Computed values

r2SCAN+rVV10 gives Sr2CaBiN (P4/mmm, no. 123) an average second-order on-site IFC of Sr atoms of 83 N/m, an average second-order on-site IFC of Ca atoms of 69 N/m, an average second-order on-site IFC of Bi atoms of 60 N/m and an average second-order on-site IFC of N atoms of 97 N/m.
r2SCAN + SOC predicts that n-type carriers in TiGe2O6 (C2/c, no. 15) has a peak τ-scaled power factor σS²/τ at 300 K of 7.7 ×10¹⁰ W/(m K² s), a peak τ-scaled power factor σS²/τ at 600 K of 13 ×10¹⁰ W/(m K² s) and a peak τ-scaled power factor σS²/τ at 900 K of 14 ×10¹⁰ W/(m K² s).
r2SCAN+U and HSE06 gives CuNi3O4 (Cmmm) a static dielectric constant ε_0 of 13.2.
r2SCAN gives Gd(SeO3)Cl (Pnma, no. 62) an enthalpy of formation of -2.18 eV atom⁻¹.
HSE06 + SOC predicts that holes in Y3InO6 (Cmc21, no. 36) has a peak τ-scaled power factor σS²/τ at 300 K of 15 ×10¹⁰ W/(m K² s), a peak τ-scaled power factor σS²/τ at 600 K of 22 ×10¹⁰ W/(m K² s) and a peak τ-scaled power factor σS²/τ at 900 K of 25 ×10¹⁰ W/(m K² s).
HSE06 + SOC gives n-type carriers in K2(HCO3)F·H2O (P21/m, no. 11) a S (300 K, doping 1e+18 cm⁻³) of -428 μV/K, a S (300 K, doping 1e+19 cm⁻³) of -235 μV/K and a S (300 K, doping 1e+20 cm⁻³) of -81 μV/K.
r2SCAN gives ErGa3 (Pm-3m) an electron-phonon coupling parameter λ_ep of 0.68, a relative contribution of the three lowest phonon branches to λ of 35 %, a SC transition temperature with 4f magnetism ignored of 3.2 K, a superconducting transition temperature from an anisotropic calculation without 4f moments of 3.3 K, a critical temperature T_c from McMillan's formula with 4f magnetism ignored of 3.4 K and a superconducting T_c^AD with 4f magnetism ignored of 3.5 K.
r2SCAN+U predicts that Ag3FeV2O8 (C2/c, no. 15) has an rms vibrational amplitude of Ag in the a direction at 298 K of 0.195 Å, a u_rms(Ag) along b at 298 K of 0.130 Å, a √⟨u_c²⟩ of Ag at 298 K of 0.146 Å, an rms vibrational amplitude of Fe in the a direction at 298 K of 0.082 Å, a u_rms(Fe) along b at 298 K of 0.086 Å and a √⟨u_c²⟩ of Fe at 298 K of 0.100 Å.
r2SCAN predicts that Zn4SeS3 (R3m, no. 160) has an electronic dielectric constant of 5.67, a phonon contribution to the static permittivity of 3.14, a refr. index of 2.38, a linear birefringence of 0.005, a sub-bandgap reflectance of 0.167 and an electronic contribution to the polarizability of 23.6 Å³ per formula unit.
r2SCAN+U predicts that NaLaCoWO6 (P21, no. 4) has an average second-order on-site IFC of Na atoms of 37 N/m, an average second-order on-site IFC of La atoms of 189 N/m, an average second-order on-site IFC of Co atoms of 167 N/m, an average second-order on-site IFC of W atoms of 677 N/m and an average second-order on-site IFC of O atoms of 206 N/m.
r2SCAN predicts that Cu3PSe4 (I-42m) has an average second-order on-site IFC of Cu atoms of 68 N/m, an average second-order on-site IFC of P atoms of 190 N/m and an average second-order on-site IFC of Se atoms of 133 N/m.
r2SCAN gives Hf3Ni4Bi2Sb2 (I-42m, no. 121) (at T = 600 K) an ω at 50% κ_ph accumulation (100 nm grains) of 52 cm^-1 and an ω at 90% κ_ph accumulation (100 nm grains) of 115 cm^-1.
r2SCAN gives KCrS2 (R-3m, no. 166) (at T = 600 K) a median MFP of heat-carrying phonons of 11 nm, a median speed of heat-carrying phonons of 3.0 km/s and a median τ of heat-carrying phonons of 3.3 ps.
r2SCAN gives Ga2S3 (Imm2) an average second-order on-site IFC of Ga atoms of 184 N/m and an average second-order on-site IFC of S atoms of 154 N/m.
r2SCAN gives ZnBeS2 (R3m, no. 160) (at T = 600 K) a median MFP of heat-carrying phonons of 47 nm, a median speed of heat-carrying phonons of 3.4 km/s and a median τ of heat-carrying phonons of 13 ps.
Experiment gives Ca2Si2O5(OH)2·H2O (Fdd2) a refractive index of 1.623 (suolunite, at 589 nm, greatest principal value). HSE06 gives suolunite (Ca2Si2O5(OH)2·H2O) an electronic dielectric constant of 2.60, a refr. index of 1.61, a linear birefringence of 0.010, a sub-bandgap reflectance of 0.055 and an electronic contribution to the polarizability of 13.6 Å³ per formula unit.